Calculations on the Mn-Ga-Sn compound Mn6GaSn [P-6m2, No. 187] (nonmagnetic calculation) with PBEsol (remark: doubtful) yield a D(E) averaged from about 0.2 eV below to about 0.2 eV above EF of 2.195 states/eV per atom and an energy relative to the FM-initialized state of 128.1 meV per Mn atom.